Calculated properties

Ru(C2H5)Cp adsorbed on Ru(10-11) was studied in rev-vdW-DF2 (remark: this method missed its lab check), where its formation energy E_f with respect to solid ruthenium and gaseous CH4 and H2 equals 5.27 eV. Within r²SCAN+rVV10, HNO3 adsorbed on hydroxylated α-cristobalite SiO2(101) with 4.9 single Si–OH groups per nm² (coverage 0.61 per nm², intact) (remark: this method missed its lab check) is found to have a binding energy to the surface (negative if bound) of -0.75 eV. ruthenium incorporated at one Si lattice site 5.6 Å beneath the ZrSi2(021) surface (Si-terminated) (axes c < a < b, Ru relaxes off the site) was studied in rev-vdW-DF2, where its signed vertical distance of Ru above the clean slab's top atoms equals -6.29 Å, its shift of Ru from its lattice site equals 1.93 Å, its Ru–Si nearest-neighbour distance equals 2.31 Å, its Bader charge on Ru equals -1.51 e and its maximum relaxation distance of any host atom equals 0.42 Å. Within LAK on r²SCAN geometries, an In atom (bonded to 5 O; to 6 O without the defect; 2.50 Å from the defect) at an O vacancy (charge 0; the missing O was bonded to 3 In and 1 Ga; nearest metals Ga at 1.8 Å, In at 2.0 Å, In at 2.4 Å, In at 2.5 Å and Ga at 3.5 Å) in non-crystalline In–Ga–Zn oxide with [In]:[Ga]:[Zn] = 2:1:2 (remark: such values missed their lab check, which had only other elements; a learned potential made the glass) is found to have a QCC C_Q for In-115 of -183 MHz. Within r²SCAN, a H_i center in monoclinic HfO2 (P21/c) (charge +1, atom: Hf with 7 O at 2.07 to 2.18 Å and 1 H at 2.35 Å, 2.3 Å from the defect) is found to have a ground-state Bader charge of Hf of 2.64 e and a change in Hf Bader charge relative to the perfect crystal of -0.01 e. The etch step (*Si)2SiCl2 + H2O(g) → (*Si)SiCl2(OH) + *SiH (H2O breaking the Si-Si back bond; once the site has reacted with 1 Cl2) on (2×1) Si(100) with one chlorine atom chemisorbed on each atom of the surface dimers (1.18 nm² cell) was studied in transition-state theory on r²SCAN+rVV10 (remark: this method missed its lab check on barriers; includes the strain of a crowded layer), where its log₁₀ of the barrier-crossing rate (s⁻¹ per free site) from the gas phase at 25 °C and 1 Torr equals -1.0, its log₁₀ of the barrier-crossing rate (s⁻¹ per free site) from the gas phase at 250 °C and 1 Torr equals -0.1, its log₁₀ of the barrier-crossing rate (s⁻¹ per free site) from the gas phase at 600 °C and 1 Torr equals 0.5, its base-10 logarithm of the first-order rate constant in s⁻¹ for reaction of the adsorbed reactant at 25 °C equals 4.0 and its base-10 logarithm of the first-order rate constant in s⁻¹ for reaction of the adsorbed reactant at 250 °C equals 5.8. An O atom (bonded to 1 In and 3 Zn; 3.55 Å from the defect) at interstitial H (charge -1; as H on metal; nearest metals Ga at 1.7 Å, Zn at 1.7 Å, Zn at 3.4 Å, In at 3.6 Å and Zn at 3.6 Å) in amorphous InGaZnO4 of low density (4.75 g/cm³) was studied in r²SCAN (remark: such values missed their lab check; a learned potential made the glass; usually not the lowest form at this charge; the sign means little, as η is near 1), where its electric quadrupole coupling constant C_Q of the O-17 nucleus equals 2.98 MHz and its electric field gradient asymmetry parameter equals 0.96. Within HSE06, a self-trapped hole center in the peroxide configuration (q = +2) in amorphous In-Ga-Zn oxide (1:3:6 cation ratio) (on atoms within a few Å of an O site at the top of the valence band, originally bonded to Zn at 1.95 Å, Zn at 1.96 Å, Zn at 2.04 Å, Zn at 2.06 Å, Fermi level at the conduction band minimum, against the perfect film) (remark: a learned potential made the glass; not checked against measurements, and a related check on crystals missed; one site in one model) is found to have a defect formation energy, q = +2 of 4.35 eV. AlH3(N(CH3)3) adsorbate on the Al/Sc-terminated (111) surface of Al3Sc was studied in rev-vdW-DF2 (remark: this method missed its lab check; some starts fell apart, so it may be short-lived), where its ΔE_ads (negative for stable adsorption) equals -1.50 eV and its formation energy taking Al(s), CH4(g), NH3(g) and H2(g) as the reference states equals 1.10 eV. Within r²SCAN+rVV10, the reaction MoF6 → MoF5* + F* at a full inhibitor layer of acetic acid (bound by AcOH → C2H3O2* + ½ H2; 7.4 per nm²), less one molecule per cell, on clean W(110) (1.48 nm² cell) (remark: not checked against measurements) is found to have an ETS − E(separated reactants) of -0.96 eV and a change in transition-state energy due to the inhibitor (inhibited − uninhibited, most favorable site on each) of 2.28 eV. gaseous TaCl3(OH)⁻ (singlet, anion of: trichloro(hydroxo)tantalum) was studied in r²SCAN-D4//ωB97X-D3(BJ), where its electronic energy of the triplet state with respect to the singlet state equals 0.15 eV. Within scalar-relativistic r²SCAN, an isolated pair of neutral Si and Nb atoms (lowest electronic state found) is found to have an ε_HOMO(R = 1.8 Å) of -4.38 eV and an ε_HOMO(R = 2 Å) of -4.56 eV. Within PBEsol, the band of the bend of OH bonded to two Al (the 3rd highest in wavenumber of 4 such; 2 modes per cell) at the reacting site before the step O-H* + O-MoF5* → (O)2MoF4* + HF (earlier: MoF6 binds at O-H and loses F as HF) on hydroxylated (0001) surface of α-Al2O3 at a bridging OH coverage of 15.3 nm⁻² (1.4 nm² cell) (remark: such values missed their lab check in r2SCAN+rVV10; less sure, as it couples to atoms that were held) is found to have an intensity-weighted mean harmonic frequency of 766 cm-1. aqueous [Sr(SO4)(H2O)7] (dodecahedral, singlet, ligand bound by 1 sulfuryl O; ligand, in any protonation state: sulfate) was studied in B3LYP-D4/C-PCM with no outer waters, where its bond length r(O-H) at the H bearing the most positive charge equals 0.970 Å, its zero-point vibrational energy equals 478.7 kJ/mol and its coordination number of strontium equals 8. Within ωB97M-V/SMD//B3LYP-D4, the first intermediate in the aqueous cleavage of the Ge-Ge bond of Ge(GeH3)(OH)2-GeH3 (a cluster model of germanium) by H2F3⁻ (3 further explicit waters, etchant at 1 mol/L, associative path; at this point: adduct) is found to have a Wiberg bond order between the central Ge and the leaving Ge of 0.94, an IAO atomic charge at the Ge centre of 0.93 e, an IAO charge on the leaving Ge of 0.27 e and a Wiberg index of the Ge–F bond just formed of 0.34. Within ωB97M-V/SMD//B3LYP-D4, HF + Ge(OH)3(GeH3) → GeH4 + GeF(OH)3 (in water) (undissociated molecules at 1 mol/L in pure water, no explicit solvent) (remark: checked against only a few measurements; the continuum hydrates HF too weakly) is found to have a free-energy change ΔG from reactants to products at 25 °C of -31.4 kJ/mol and a ΔrE (electronic) of -22.8 kJ/mol. Within transition-state theory on rev-vdW-DF2//r²SCAN+rVV10 (no better than guessing on published processes), the initial uptake of tricarbonyl(trimethylenemethane)ruthenium after the inhibitor acetylacetone (enol) (100 Pa; a full layer wherever it stays) on Cu2O(100) model of Cu native oxide with 5.6 bridging OH nm⁻² compared with amorphous SiO2 with 4.1 OH nm⁻² (precursor at 10 Pa) (remark: this method missed its lab check on sticking probabilities; first steps on ideal surfaces, not a film's selectivity; one patch of a glass that a learned potential made; the limits are for a further step that takes 1 s or no time; the reference surface relaxed to a lower form; the slab has a lower form; this approach missed its lab check on selectivity; uptake on oxidised Cu is rough) is found to have a lower limit of log10 of the uptake rate on oxidized Cu over that on SiO2 at 250 °C of -15.5, a lower limit of log10 of the uptake rate on oxidized Cu over that on SiO2 at 350 °C of -12.9, an upper bound of the log10 uptake-rate ratio of oxidised Cu to SiO2 at 250 °C of -13.1 and an upper bound of the log10 uptake-rate ratio of oxidised Cu to SiO2 at 350 °C of -8.9. Within r²SCAN+rVV10, the reaction OH(surface) + HCl(g) → Cl(surface) + H2O(g) on (0001) surface of GaN, three quarters of its topmost gallium atoms capped by OH and the remainder by H2O, after exchanging 5.7 OH per square nanometer for chlorine (1.05 nm² cell) (remark: not checked against measurements; a rebuilt layer, which a real surface needn't reach; the polar slab has an unscreened field; the starting surface has a lower form) is found to have a mean ΔE_rxn from zero up to this coverage of -0.45 eV and an average reaction energy from 2.9 per nm² to this coverage of -0.33 eV. Within ωB97M-V//ωB97X-D3(BJ), removal of one neutral bromine atom from gaseous SiCl2Br⁻ to leave SiCl2⁻ (remark: not checked against measurements) is found to have an energy of dissociation at 0 K of 3.95 eV. Sn(NMe2)4 adsorbed on hydroxylated anatase TiO2(001), with 4.7 terminal OH per nm² (coverage 0.78 per nm², intact) was studied in r²SCAN+rVV10 (remark: the real surface's reconstruction is left out), where its sum of the net atomic Bader charges over the adsorbate equals 0.26 e and its change in vacuum level on adsorption equals -0.84 eV. Within rev-vdW-DF2, an adlayer of SiCl on Si-terminated TaSi2(10-12) (1.53 nm² cell) (remark: not checked against measurements) is found to have an adlayer formation energy per adsorbate at 0.7 nm⁻², from SiH4(g), HCl(g) and H2(g) of -1.59 eV, an adlayer formation energy per adsorbate at 2.6 nm⁻², from SiH4(g), HCl(g) and H2(g) of -1.63 eV, an adlayer formation energy per adsorbate at 3.9 nm⁻², from SiH4(g), HCl(g) and H2(g) of -1.63 eV, an adlayer formation energy per adsorbate at 7.9 nm⁻², from SiH4(g), HCl(g) and H2(g) of -1.35 eV, an adlayer formation energy per adsorbate at 8.5 nm⁻², from SiH4(g), HCl(g) and H2(g) of -1.27 eV and an adlayer formation energy per adsorbate at 11.8 nm⁻², from SiH4(g), HCl(g) and H2(g) of -0.87 eV. the gas-phase TaF5 + SiH2I2 ligand-exchange product complex before dissociation into TaF4I and SiH2FI (singlet) was studied in r²SCAN-D4//ωB97X-D3(BJ) (remark: not checked against measurements), where its ΔH_298 with respect to the isolated reactants equals -33.9 kJ/mol. Within PBEsol, Mg at the coincidence interface of Rh(111) with O-terminated α-quartz SiO2(0001) (one solute atom per 0.81 nm², matched at 13:4 surface cells, rotated by 13.9°, SiO2 strained by -1.5% and -1.5%) (remark: not checked against measurements; an idealized interface, with no sites tried inside the SiO2; a lower, rearranged form isn't counted) is found to have an energy change on moving the solute from a substitutional site in bulk Rh to the most stable segregation site of -2.21 eV. Within a collision-limit estimate on ωB97M(2)//PBE0-D3(BJ), the gas-phase reaction Ni(CO)3(PF3) → Ni(CO)2(PF3) + CO (remark: not checked against measurements) is found to have a log10 of the upper limit to the high-pressure-limit rate constant (s⁻¹) at 200 °C of 0.1, a log10 of the upper limit to the high-pressure-limit rate constant (s⁻¹) at 300 °C of 3.3 and a log10 of the upper limit to the high-pressure-limit rate constant (s⁻¹) at 400 °C of 5.6. A surface Al atom (bonded to 6 Ru and 3 Al, and to C and Ru of the adsorbate; level with the adsorbate-free surface's top heavy atom) beside intact adsorbed tricarbonyl(1,3-cyclohexadiene)ruthenium on bare RuAl(110) (coverage 1.00 per nm²) was studied in r²SCAN ΔSCF on r²SCAN+rVV10 geometries (remark: its lab check passed, but had no case like this), where its Al 2p3/2 relative binding energy (substrate line set to zero) equals 0.43 eV, its initial-state contribution to the Al 2p3/2 core-level shift relative to the substrate peak equals 0.50 eV and its final-state relaxation term in BE(Al 2p3/2) − BE(substrate Al 2p3/2) equals -0.07 eV. Within transition-state theory on optB88-vdW//r²SCAN+rVV10 (no better than guessing on published processes), the initial uptake of MoCl5 after the inhibitor 3-hexyne (100 Pa; a full layer wherever it stays) on bare Mo(110) versus amorphous TiO2 with 4.1 OH per nm² (precursor at 10 Pa) (remark: r2SCAN+rVV10 missed its lab check on sticking probabilities; first steps on ideal surfaces, not a film's selectivity; one patch of a glass that a learned potential made; the limits are for a further step that takes 1 s or no time; this approach missed its lab check on selectivity; uptake on Mo(110) is rough; uptake on TiO2 is rough) is found to have a lower bound on the uptake rate on Mo(110) relative to that on TiO2 at 400 °C, as log10 of -4.4, a lower bound on the uptake rate on Mo(110) relative to that on TiO2 at 550 °C, as log10 of -6.2, an upper estimate of log10 of the uptake rate on Mo(110) relative to TiO2 at 400 °C of 0.1 and an upper estimate of log10 of the uptake rate on Mo(110) relative to TiO2 at 550 °C of 0.4. MoH2Cp2 adsorbed on Mo(110) was studied in detailed balance with unit sticking on rev-vdW-DF2 (remark: this method missed its lab check on binding energies; some starts fell apart, so it may be short-lived), where its log10 of the thermal desorption rate constant k_des in s⁻¹ at 200 °C equals -14.1, its log10 of the thermal desorption rate constant k_des in s⁻¹ at 300 °C equals -8.5 and its log10 of the thermal desorption rate constant k_des in s⁻¹ at 400 °C equals -4.6. Within r²SCAN ΔSCF on HSE06 geometries, an O atom (bonded to 2 Hf at 1.90 to 1.94 Å with an angle of 159°; 1.0 Å into the amorphous HfO2 from the SiO2/HfO2 interface nearest the channel's lower face) in a stack of HfO2/SiO2:N/Si(001) (remark: atoms' shifts narrowly missed their lab check; one small model of the interface; includes this model's interface dipole) is found to have a shift in oxygen 1s binding energy from the average for atoms inside the amorphous SiO2 layer atop the channel of -1.61 eV. Within HSE06 ΔSCF on r²SCAN+rVV10 geometries, a C atom (in C2H3O2, which has no bond to the surface; bonded to 3 H and C) of reacted acetic acid (split into C2H3O2 (with no bond to the surface) and H (on N)) on (0001) face of AlN with three quarters of its outermost aluminum atoms bound to NH2 and the remainder to NH3 (coverage 1.00 per nm²) (remark: not checked against measurements; the slab has an unscreened polarization field; other products may be lower) is found to have a C 1s binding energy shift relative to C bonded to 3 H and C in gas-phase AcOH of -2.83 eV. wurtzite-structure AlN with 33.3% of its cation sites occupied by La ((0001) film at 0% biaxial strain, one quasi-random Al32La16N48 cell) was studied in LDA (remark: the same calculation in r2SCAN+rVV10 missed its lab check), where its k_t² equals 4.6 %. the reaction Ni(CO)* → Ni* + CO* on Ni(111) was studied in harmonic transition-state theory on RPBE//rev-vdW-DF2 (remark: the saddle has no imaginary mode on a rigid slab), where its log10 of the forward rate coefficient in s⁻¹ at 200 °C equals 12.6, its log10 of the forward rate coefficient in s⁻¹ at 300 °C equals 12.6, its log10 of the forward rate coefficient in s⁻¹ at 400 °C equals 12.6 and its log10 of the reverse rate constant in s⁻¹ at 300 °C, per site at unit coverages equals 11.1. The C_O-V_O associate in monoclinic ZrO2 (P21/c) (charge -1, spin 1/2, on the O site with 4 Zr at a mean 2.21 Å and the O site with 3 Zr at a mean 2.09 Å, about C1 symmetry, nucleus: Zr with 5 O at 2.07 to 2.32 Å and 1 C at 2.10 Å, 3.47 Å from the atom with the most spin) was studied in HSE06 (remark: not checked against measurements), where its e²qQ/h (⁹¹Zr) equals 44.9 MHz and its asymmetry parameter η equals 0.78.